Calculated properties

In₂Sn (space group Fm3̄m, #225) was studied in r2SCAN, where its interband ε2 (3 eV) equals 11 and its interband ε2 (5 eV) equals 2.2.